r2SCAN meta-GGA gives orthorhombic GePb<sub>4</sub>Sn<sub>3</sub> [No. 35] a lowest zone-center optical phonon frequency (negative if imaginary) of 13.57 1/cm.

r2SCAN meta-GGA predicts that MnOs2Al3 [Cmmm] (on the lattice of MnFe2Al3) has a mean nearest-neighbour distance of 2.599 angstrom and a mean Os-site bond distance (CN = 12) of 2.657 angstrom.